DFT (PBEsol) gives magnesium cadmium zinc telluride (MgCd₃Zn₂Te₆) (Cm) a heat of formation of -0.44 eV per atom.
SCAN+rVV10 predicts that FeRhAl₂ intermetallic (P4/mmm) has a calculated bandgap energy of 0.00 eV.